DFT results

formula; space group; method; shear modulus (VRH average) [GPa]; isotropic Young's modulus in the Voigt–Reuss–Hill (VRH) scheme [GPa]; elastic modulus C11 [GPa]; elastic modulus C12 [GPa]; elastic modulus C13 [GPa]; elastic modulus C33 [GPa]
GeSi11; P3m1, #156; MACE-MPA-0 (machine-learned potential); 48.14; 121.4; 160.5; 53.27; 40.98; 171.5